Calculated properties

tetragonal CuPdVO6 (P-42_1m) by r2SCANh => mean atomic volume 9.8 Å³/atom
Li31MnO8SeCl15 (P2) by r2SCAN meta-GGA => mean atomic volume 13.5 Å³/atom